At the r2SCAN on r2SCAN+rVV10 geometries level, an O atom (in C5HF6O2; bonded to C, and to Si of the surface) of reacted hexafluoroacetylacetone (enol) (split into C5HF6O2 (on Si) and H (on O)) on dehydrated a-SiO2 surface carrying free OH groups (1.4 per nm²) alongside strained, exposed Si atoms (θ = 0.69 nm⁻²) (remark: one small patch, and a learned potential made the glass; the surface is metastable, as it has a lower form; other products may be lower) shows a Bader charge of O (ground state) of -1.38 e, a Bader charge of O (with the core hole, counting its charge) of -0.79 e and an adsorbate's gain of Bader electrons with the core hole (which overstates the charge transfer) of 0.13.
According to r2SCAN on r2SCAN+rVV10 geometries, a surface O atom (bonded to H and Al, and to Al of the adsorbate; accepting an H bond from O, donating an H bond to O; 0.4 Å above the adsorbate-free surface's top heavy atom) beside intact adsorbed AlMe on hydroxylated α-Al2O3(0001) slab carrying 15.3 bridging OH groups per square nanometer of surface (θ = 0.73 nm⁻²) (remark: at best metastable, as a reacted form is lower; a bond of the surface opens) has a Bader charge of O (ground state) of -1.53 e and a Bader charge of O (with the core hole, counting its charge) of -0.96 e.
According to r²SCAN, S on O's site in monoclinic HfO2 (space group P21/c) (charge 0, on the O site with 3 Hf at 2.04 to 2.14 Å, atom: O with 4 Hf at 2.08 to 2.26 Å, 4.3 Å from the defect) has a Bader charge of O (ground state) of -1.34 e and a change in the Bader charge of O (from the perfect crystal) of 0.01 e.
According to r²SCAN, O trapped at a vacancy in Ir (space group Fm-3m) (O next to 3 Ir) has a Bader charge of O of -0.79 e and a Bader volume of O of 8.7 Å³.